Computed values

PET-MAD-S 1.6 (machine-learned potential) predicts that In4NP2As in #25 has an arithmetic mean of the Voigt and Reuss shear moduli of 33.89 GPa, an E_VRH of 88.04 GPa, a Poisson's ratio (Voigt–Reuss–Hill average) of 0.299, a calculated Vickers hardness (empirical relation) of 5.117 GPa, a polycrystalline P-wave velocity of 4.663 km/s and a transverse sound velocity v_t of the polycrystalline aggregate of 2.497 km/s.
MACE-MPA-0 (machine-learned potential) gives BeHg2Te3 in #139 an arithmetic mean of the Voigt and Reuss shear moduli of 11.15 GPa, an E_VRH of 29.90 GPa, a c11 of 58.47 GPa, a c12 of 25.91 GPa, a c13 of 21.32 GPa and a c33 of 37.03 GPa.
MACE-MPA-0 (machine-learned potential) gives Co4Nb3Ge2Si2 in #71 an arithmetic mean of the Voigt and Reuss shear moduli of 111.0 GPa, an E_VRH of 285.4 GPa, a Poisson's ratio (Voigt–Reuss–Hill average) of 0.286, a polycrystalline P-wave velocity of 6.839 km/s, a transverse sound velocity v_t of the polycrystalline aggregate of 3.743 km/s and a Debye temperature Θ_D from the average sound velocity of 520.0 K.
SevenNet-0 (machine-learned potential) predicts that Pb2LaBiO6 in C2/m (on the lattice of Ba2LaBiO6) has an arithmetic mean of the Voigt and Reuss shear moduli of 28.96 GPa, an E_VRH of 77.32 GPa, a Poisson's ratio (Voigt–Reuss–Hill average) of 0.335, a polycrystalline P-wave velocity of 3.797 km/s, a transverse sound velocity v_t of the polycrystalline aggregate of 1.891 km/s and a Debye temperature Θ_D from the average sound velocity of 242.8 K.
DFT-r2SCAN predicts that RhLiNa2H6 in #164 has an arithmetic mean of the Voigt and Reuss shear moduli of 14.17 GPa, an E_VRH of 34.62 GPa, a c11 of 53.59 GPa, a c12 of 10.58 GPa and a c13 of -2.42 GPa.
MACE-MPA-0 (machine-learned potential) gives CaYCo2Si in Imm2 (remark: doubtful: it relaxed to a cell whose proportions differ from the given one's by over 8%) an arithmetic mean of the Voigt and Reuss shear moduli of 39.21 GPa, an E_VRH of 101.9 GPa, a Poisson's ratio (Voigt–Reuss–Hill average) of 0.299, a polycrystalline P-wave velocity of 5.158 km/s, a transverse sound velocity v_t of the polycrystalline aggregate of 2.763 km/s and a Debye temperature Θ_D from the average sound velocity of 352.0 K.
Stillinger-Weber (force field) predicts that Cd3Zn2Se5 in I-4m2 has an arithmetic mean of the Voigt and Reuss shear moduli of 29.72 GPa, an E_VRH of 76.19 GPa, a c11 of 108.0 GPa, a c12 of 30.44 GPa, a c13 of 39.98 GPa and a c33 of 87.58 GPa.
SevenNet-0 (machine-learned potential) gives YCaB2Se6 in #148 an arithmetic mean of the Voigt and Reuss shear moduli of 9.84 GPa, an E_VRH of 27.08 GPa, a c11 of 51.77 GPa, a c12 of 33.06 GPa, a c13 of 28.52 GPa and a c33 of 45.59 GPa.